Simulation summary

formula	symmetry	case	functional	remark	result
Al(Me-amd)Cl₂ on RhAl(110), mixed Al/Rh termination	-	Me-amd: N,N'-dimethylacetamidinate	r2SCAN+rVV10//rev-vdW-DF2	the same calculation in rev-vdW-DF2 missed its lab check on binding energies	ΔG_ads (harmonic approximation, 200 °C, 10 Pa) -0.42 eV; ΔG_ads (harmonic approximation, 300 °C, 10 Pa) -0.09 eV; ΔG_ads (harmonic approximation, 400 °C, 10 Pa) 0.25 eV
SrCu2As2	I4/mmm	r2SCAN structure	PBEsol + Boltzmann transport with a constant mean free path	the same calculation in r2SCAN missed its lab check	apparent carrier concentration from the magnitude of the mean Hall coefficient at 295 K 3.15 ×10²² cm⁻³; carrier Hall mobility normalised to a mean free path of 1 nm at 295 K 1.20 cm2/V·s